LAK ΔSCF on r²SCAN geometries gives an In atom (neighbours O at 2.06, 2.09, 2.13, 2.15 and 2.25 Å; nearest metal Ga at 3.01 Å) in amorphous phase of InGaZnO4 (270 K/ps quench) (defect-free, quenched sample 5) (remark: not checked against measurements; a learned potential made the glass) a ΔBE(In 3d) relative to the In mean in the defect-free film of 0.08 eV.